Simulation summary

Task: estimate the CCSD(T)//ωB97X-D3(BJ) result for the gas-phase dissociation AlMe2(OPh) → AlMe(OPh) + CH3 (remark: not checked against measurements).
Answer: bond dissociation energy at 0 K 3.56 eV

Q: What does B2GP-PLYP-D3(BJ)//ωB97X-D3(BJ) give for the gas-phase dissociation ScCl2(OtBu) → ScCl2 + OtBu (remark: not checked against measurements)?
A: The bond dissociation energy at 0 K is 5.47 eV.

Task: estimate the PBE0-D3(BJ)//ωB97X-D3(BJ) result for the gas-phase dissociation YCp2H → YCpH + Cp (remark: not checked against measurements).
Answer: bond dissociation energy at 0 K 4.50 eV

Q: What does PBE0-D3(BJ)//ωB97X-D3(BJ) give for the gas-phase dissociation Hf(NHtBu)(OMe)3 → Hf(OMe)3 + NHtBu (remark: not checked against measurements)?
A: The bond dissociation energy at 0 K is 4.15 eV.

Task: estimate the CCSD(T)//ωB97X-D3(BJ) result for the gas-phase dissociation GaMe2(NMe3) → GaMe(NMe3) + CH3 (remark: not checked against measurements).
Answer: bond dissociation energy at 0 K 1.71 eV

Task: estimate the B2GP-PLYP-D3(BJ)//ωB97X-D3(BJ) result for the gas-phase dissociation Sc(NH2)(OEt)2 → Sc(NH2)(OEt) + OEt (remark: not checked against measurements; a structure keeps a stray imaginary mode).
Answer: bond dissociation energy at 0 K 5.08 eV

Q: What does CCSD(T)//ωB97X-D3(BJ) give for the gas-phase dissociation BMe2(NHtBu) → BMe(NHtBu) + CH3 (remark: not checked against measurements)?
A: The bond dissociation energy at 0 K is 4.29 eV.

Task: estimate the PBE0-D3(BJ)//ωB97X-D3(BJ) result for the gas-phase dissociation La(NH2)(NEtMe)2 → La(NEtMe)2 + NH2 (remark: not checked against measurements).
Answer: bond dissociation energy at 0 K 3.89 eV

Task: estimate the B2GP-PLYP-D3(BJ)//ωB97X-D3(BJ) result for the gas-phase dissociation ScH(NEtMe)2 → Sc(NEtMe)2 + H (remark: not checked against measurements).
Answer: bond dissociation energy at 0 K 3.10 eV

Q: What does r²SCAN-D4//ωB97X-D3(BJ) give for the reaction Cr(C2H4)(CO)4(g) → Cr(C2H4)(CO)3(g) + CO(g) (remark: not checked against measurements)?
A: The bond dissociation energy at 0 K is 1.89 eV.

Q: What does r²SCAN-D4//ωB97X-D3(BJ) give for the gas-phase dissociation La(NH2)(OEt)2 → La(NH2)(OEt) + OEt (remark: not checked against measurements; a structure keeps a stray imaginary mode)?
A: The bond dissociation energy at 0 K is 4.42 eV.

Task: estimate the ωB97M-V//ωB97X-D3(BJ) result for the gas-phase dissociation MoCl5(py) → MoCl4(py) + Cl (py: pyridine) (remark: not checked against measurements).
Answer: bond dissociation energy at 0 K 1.65 eV